At the r²SCAN+rVV10 level, NaPSe4 (Ama2) shows an energy above the ground-state hull of 105 meV/atom, a cohesion energy of 2.92 eV atom⁻¹ and a volumetric mass density of 3.79 g/cm³.